Simulation summary

Ga<sub>3</sub>P<sub>2</sub>As (11-20) surface in #156, thickness t = 7.8 Å by DFT-PBEsol → average nearest-neighbor distance ⟨d<sub>NN</sub>⟩ 2.349 Å, slab thickness d between the centres of the outermost atoms 6.580 Å, minimum distance between any two atoms 2.319 Å
Al<sub>2</sub>GaIn<sub>2</sub>P<sub>5</sub> (010) surface in #8, thickness t = 6.0 Å by DFT (r2SCAN) → calculated minimum direct energy gap 1.064 eV
Si<sub>3</sub>Sn<sub>2</sub>C in #150 by DFT-PBEsol → average electron effective mass 0.48 mₑ
CdNi<sub>2</sub>O<sub>4</sub> in #88, Li at the Cd position (Li<sub>Cd</sub>), 1 in every 4 substituted by DFT-PBEsol → density of states within about 0.4 eV of the Fermi energy 0.398 states/eV per atom, spin polarisation near the Fermi level 65.35 %, total spin magnetic moment of the cell 6.918 Bohr magnetons, maximum local spin moment 0.656 Bohr magnetons
PdCoGeSi (100) surface in #4, thickness t = 4.7 Å by DFT-PBEsol → calculated E<sub>g</sub> 0.0 eV
CrOCl in #59, 2D slab, 1-layer by LDA+U → calculated E<sub>g</sub> 1.5 eV; vs experiment: bulk CrOCl (Pmmn): band gap = 2.8 eV (bulk)
BaSnGe2 in Cmcm, (001) surface, 10.4 Å film by revPBE+D3(BJ) → workfunction 3.5 eV
ZrO<sub>2</sub> (001) surface in #62, thickness t = 14.5 Å by DFT-PBEsol → conduction band minimum below the vacuum level 2.4 eV; vs experiment: ZrO2 (phase not stated): electron affinity = 2.5 eV
Ga6P5As in P3m1, neutral H interstitial, 48-atom cell by SCAN (remark: doubtful: the moment doesn't fit the electron count, so bands are partly filled on this k-mesh) → total spin magnetic moment of the cell 0.555 Bohr magnetons, maximum local spin moment 0.083 Bohr magnetons
SiGe<sub>5</sub>N<sub>8</sub> in #6 by DFT (r2SCAN) (remark: doubtful: it includes the strain energy of another functional's geometry) → heat of formation -0.3 eV per atom
MoWC in #18 by PET-MAD-S 1.6 (machine-learned potential) → bulk elastic modulus 294 GPa
Heusler Co<sub>2</sub>FeSi, neutral Fe antisite on the Si site (Fe<sub>Si</sub>), supercell size: 32 atoms, reference: pure elements by DFT-PBEsol → E<sub>form</sub> 1.3 eV